Within r2SCAN+rVV10//rev-vdW-DF2, dissociation of adsorbed SiHCH₃ into adsorbed SiCH₃ and an adsorbed H atom on Si-terminated PtSi(011) (axes b < a < c) (remark: not checked against measurements) is found to have a reaction energy (each species adsorbed separately) of -0.51 eV.
the elementary step HCHO* → CH₂* + O* at the Al/Rh-terminated (110) surface of RhAl was studied in optB88-vdW//rev-vdW-DF2 (remark: not checked against measurements), where its reaction energy (each species adsorbed separately) equals -0.41 eV.
the reaction cyclo[CH(SiI3)CHCHCHCH]* → cyclo[CH(SiI2)CHCHCHCH]* + I* on Si-terminated hexagonal MoSi2(10-11) was studied in r2SCAN+rVV10//rev-vdW-DF2 (remark: not checked against measurements; the surface itself rearranges), where its reaction energy (each species adsorbed separately) equals -1.30 eV.
The reaction O-H* + Ru(EtCp)2 → O-Ru(EtCp)* + EtCpH (Ru(EtCp)2 = bis(ethylcyclopentadienyl)ruthenium) at a full inhibitor layer of butylphosphonic acid (bound by BuPO3H2 + OH* → PC4H10O3* + H2O; 4.7 per nm²), less one molecule per cell, on amorphous Ta₂O₅ surface bearing 4.7 OH groups per nm² (cell footprint 1.27 nm²) was studied in optB88-vdW//r2SCAN+rVV10 (remark: not checked against measurements; one patch of a glass that a learned potential made; the reference layer relaxed to a lower form; the separated products may be too high; the slab has a lower form), where its reaction energy (from the separated reactants to the separated products) equals 1.60 eV.
Within rev-vdW-DF2//r2SCAN+rVV10, the reaction SiH2Cl2(g) → SiHCl2* + H* (dissociative adsorption) at two neighbouring rebonded atoms at a step's foot (bare Si and bare Si) on clean Si(001)-2x1, rebonded SB-stepped (cell cross-section 4.73 nm² parallel to the surface) (remark: not checked against measurements; a structure isn't fully relaxed; its electronic state is in doubt; the steps were kept buckled, though a level form with spins is lower in some methods) is found to have a reaction energy (from the separated reactants to the product) of -2.27 eV.
Within optB88-vdW//rev-vdW-DF2, the surface reaction MoO₂Cl₂* + Si* → MoO₂Cl* + SiCl* on the Si-terminated Mo₃Si(110) surface (remark: this method puts whole depositions too far uphill) is found to have a reaction energy (each species adsorbed separately) of -0.04 eV.
The etch step *CoI + *I → CoI2(g) (the Co is an adatom, and takes I from the terrace) on Co(0001) with a terrace I coverage of 1.2 nm⁻² (simulation cell with a 0.84 nm² cross-section parallel to the surface) was studied in r2SCAN+rVV10 (remark: not checked against measurements; the open-shell product is less sure), where its reaction energy (to the separated products) equals 4.07 eV, its desorption energy of the gaseous product equals 4.05 eV and its desorption energy of the gaseous product (from its lowest adsorbed form found) equals 4.14 eV.
the reaction HCN* → CN* + H* on Al-terminated θ-CuAl2(001) was studied in RPBE//rev-vdW-DF2 (remark: not checked against measurements; the surface itself rearranges), where its reaction energy (each species adsorbed separately) equals 0.41 eV.
Within rev-vdW-DF2, the reaction CH₂CH* + O* → CH₂C* + OH* on the Ir(211) surface (remark: not checked against measurements) is found to have a reaction energy (each species adsorbed separately) of 0.12 eV.
CHCO* → CH* + CO* on W(110) was studied in RPBE//rev-vdW-DF2 (remark: not checked against measurements), where its reaction energy (each species adsorbed separately) equals -0.38 eV.
Within ωB97M-V//r2SCAN+rVV10, the reaction [C2H2N3]* + HfCp(NMe2)3 → NMe2* + [C2H2N3]Hf(C5H5)(NMe2)2 (HfCp(NMe2)3 = (cyclopentadienyl)tris(dimethylamido)hafnium) at a full inhibitor layer of 1,2,4-triazole (bound by triazole + NH2* → C2H2N3* + NH3; 3.4 per nm²), less one molecule per cell, on amorphous Si3N4 with 4.3 NH2 and 4.3 NH per nm² (1.16 nm² cell) (remark: not checked against measurements; its edge-sharing tetrahedra may be unusually reactive; one patch of a glass that a learned potential made; the slab has a lower form) is found to have a reaction energy (from the separated reactants to the adsorbed products) of -1.52 eV and a reaction energy (from the separated reactants to the separated products) of -0.81 eV.
the reaction Co(acac)2* → Co(CH3C(O)CHC(CH2)O)(acac)* + H* on Si-terminated CoSi2(111) (acac: acetylacetonate) was studied in RPBE//rev-vdW-DF2 (remark: this method puts whole depositions too far uphill), where its reaction energy (each species adsorbed separately) equals -0.55 eV.
the reaction AlCpCl2* → AlCl2* + (Cp)* on Al/Ni-terminated NiAl(110) was studied in rev-vdW-DF2 (remark: this method puts whole depositions too far uphill), where its reaction energy (each species adsorbed separately) equals 0.00 eV.
Within rev-vdW-DF2, the reaction Ti(N(CH3)2)2* + H* → Ti(N(CH3)2)* + HN(CH3)2* on Al-terminated γ-TiAl(110) (remark: this method puts whole depositions too far uphill) is found to have a reaction energy (each species adsorbed separately) of 1.11 eV.
cleavage of hydrogen from surface-bound CH₄, with CH₃ and H both staying adsorbed, on RuAl(100) terminated by aluminum was studied in RPBE//rev-vdW-DF2 (remark: not checked against measurements), where its reaction energy (each species adsorbed separately) equals 0.14 eV.
The reaction PH3(g) → PH2* + H* (dissociative adsorption; PH2 goes to the Si atom and H to the C atom) at the two atoms of one dimer (bare Si and bare C) on clean Si(001)-(2×1) (cell cross-section 2.36 nm² parallel to the surface) was studied in rev-vdW-DF2//r2SCAN+rVV10 (remark: not checked against measurements), where its reaction energy (from the separated reactants to the product) equals -2.28 eV.